DFT results

Crystal, Space group, System, Functional, Remark, Result
yttrium platinum gallium germanide YPt₂GaGe, P4/nmm, -, SevenNet-l3i5 (machine-learned potential), doubtful: it relaxed to a cell whose proportions differ from the given one's by over 8%, arithmetic mean of the Voigt and Reuss shear moduli 21.59 GPa; VRH Young's modulus 61.20 GPa; C11 129.3 GPa; C12 110.6 GPa; C13 117.6 GPa; C33 193.4 GPa
Sc₅Sb₄S, I4/mmm, "(110) slab, 11.4 Å thin film", DFT-HSE06, -, DOS within ~0.2 eV of EF 0.205 states/eV per atom
MgCu2O3, Pmmn, "Bi substituting for Cu, 12.5% Bi", DFT-HSE06, "doubtful: the cells may differ in a second way, such as a distortion that only some of them made, so their differences needn't come from the stated change", DOS within ~0.4 eV of EF 0.159 states/eV per atom
NaSbS₂, C2/m, -, TASK, -, optical transition energy (median) 4.776 eV